At the r2SCAN+U level, Mg13Mn17O48 (P-1) shows a mass density of 4.04 g/cm3 and an energy above the lowest-energy combination of other phases of 154 meV atom⁻¹. According to r2SCAN+rVV10, mercury (Fm-3m, no. 225) has a total magnetic moment per atom of 0.0 μB per atom. According to r2SCAN+rVV10, RbY21Co14Si14Cl14 (P-3) has a maximum atomic magnetic moment μ_max of 0.61 Bohr magnetons, a μ_0M of 0.00 T, an abs((N_↑ − N_↓)/(N_↑ + N_↓)) at E_F of 0.00 % and a ferromagnetic stabilization energy relative to the lowest competing magnetic order of -5 meV per magnetic atom. According to HSE06, TlAgMgHgSe4 (I-4, no. 82) has a computed minimum direct energy gap of 0.62 eV and a computed E_g (with SOC) of 0.53 eV. At the r2SCAN level, IrBi2 (Pa-3, no. 205) shows a shear modulus μ of 21 GPa and an E of 59 GPa. At the r2SCAN level, HfNbSi2N5 (R3m) shows a shear modulus μ of 95.2 GPa and an E of 223 GPa. According to r2SCAN, Sc4TaC4I (P63/mmc, no. 194) has a V/N of 15 Å3/atom. According to r2SCAN, Ba9Pd6O2 (P-62m, no. 189) has a V/N of 31 Å3/atom. At the r2SCAN level, NaY2S3 (P-3m1, no. 164) shows a V/N of 22 Å3/atom. At the r2SCAN+rVV10 level, the (211) surface of WCd7As16 (I222) shows a surface energy of 0.6 J/m2. According to r2SCAN, GdCu18In8Ga9O36 (P-3m1, no. 164) has a heat of formation of -1.4 eV/atom. According to r2SCANh, Mg5Ti2Nb2C3O6 (P-3m1, no. 164) has a total magnetic moment per atom of 0.0 μB per atom.